Calculated properties

HSE06+D3 gives a sheet of α-MgCl2 [R-3m] (1 layer) an IP of 9.22 eV.
DFT-LDA gives an Ir dopant on a Ti site (Ir_Ti) (12-fold site) in tetragonal Ti5Se4 [I4/m] (site fraction 1/15) a N(E) within ~0.4 eV of E_F of 0.806 states/eV per atom.
r2SCAN meta-GGA gives the (110) surface of MgTiAuAg [F-43m] (9.1 Å film) a N(E) within ~0.2 eV of E_F of 0.758 states/eV per atom.
r2SCAN+D3(BJ) predicts that a neutral missing Hf atom (v_Hf) (site 2 of 2) in trigonal ordered Hf0.75Ti0.25Se2 [P-3m1] (36 atoms/cell) has an average outward displacement of the defect's nearest neighbors of -0.067 Å and a largest host-atom relaxation distance of 0.132 Å.
BEEF-vdW predicts that a Pb dopant on an In site (Pb_In) (site 2 of 2) in monoclinic CaIn2SnTe4 [P2/m] (site fraction 1/8) has a N(E) within ~0.4 eV of E_F of 0.445 states/eV per atom.
r2SCAN+D3(BJ) predicts that a sheet of H3OBr [R3m] (2 layers) has a cleaving energy of 0.22 J m-2.
MACE-MPA-0 (machine-learned potential) predicts that Ta substituting for Hf in CuBiHfS4 [Imma] (1 in 4) has an energy of substitution of 1.99 eV.
TM predicts that rhombohedral BaMg2Au [R3m] has a N(E) within ~0.4 eV of E_F of 0.733 states/eV per atom.